Computed values

When substitutional Cu on the Ni site at the Σ5(210)[001] symmetric tilt grain boundary of CsCl-type NiAl (GB solute coverage = 1.36 atoms nm⁻²) is calculated with PBEsol (remark: not checked against measurements), the minimum E_seg with respect to an equivalent bulk NiAl site (negative if bound) is -0.29 eV.